Calculated properties

Calculations on ZrSi3C2Ge2 in P3m1 with DFT (LDA) yield a ΔEf of 0.21 eV per atom.
With SevenNet-l3i5 (machine-learned potential), we obtain for ordered SrZr₀.₅Hf₀.₅O₃ in Pmm2, #25 a ΔEf of -3.28 eV per atom.
With PET-OMat-S (machine-learned potential), we obtain for Ca₂MnZnO₆ in P4/mmm, #123 (remark: without LO-TO splitting) a highest phonon wavenumber at q = 0 (without LO–TO splitting) of 692 cm-1.
With DFT-PBE, we obtain for Mg3ZnO4 in P4/mmm a cell volume per atom of 9.7 Å3/atom.
With DFT-PBE, we obtain for MgCuO₂ in R-3m, #166 a mean density of states in a window of roughly ±0.2 eV centred on EF of 0.799 states/eV per atom, an average Fermi velocity of 1.315 10⁵ m/s, a spin polarization ratio near the Fermi energy of -100 % and a largest local magnetic moment (spin contribution) of 0.598 Bohr magnetons.
Calculations on TaMoS₄ in P-6m2, #187 with DFT (LDA) (remark: doubtful: it includes the strain energy of another functional's geometry) yield a ΔEf of -1.32 eV per atom.
Calculations on ZrGe2SiO8 in Cmm2 with DFT-r2SCAN yield a cell volume per atom of 9.8 Å3/atom.
With DFT-PBEsol, we obtain for In3Ga2AlN6 in P3m1 (+0.5% uniaxial strain along [0001]) a ΔE vs. the undeformed cell of 0.271 meV per atom and a longitudinal stress in uniaxial tension (+) or compression (−) of 1.428 GPa.
With PET-OMAD-S (machine-learned potential), we obtain for Al₂AsBi in R3m, #160 a ΔEf of -0.09 eV per atom.
With GFN1-xTB (tight binding), we obtain for ordered In₀.₅Ga₀.₅P₀.₅As₀.₅ in P-4m2, #115 (ε_biax = -2.4% in the (110) plane) (remark: without LO-TO splitting) a highest phonon wavenumber at q = 0 (without LO–TO splitting) of 368 cm-1.
With DFT-r2SCAN, we obtain for K₃B₂Ta₂NbO₁₂ in Amm2, #38 a lattice constant a of 3.906 Å, a b of 15.28 Å, a lattice constant c of 8.818 Å, a density of 4.959 g/cm³ and a mean nearest-neighbor separation of 1.841 Å.
With SevenNet-0 (machine-learned potential), we obtain for Sn₃S₂Se in C2/m, #12 (chemically ordered, C2/m) a ΔEf of -0.42 eV per atom.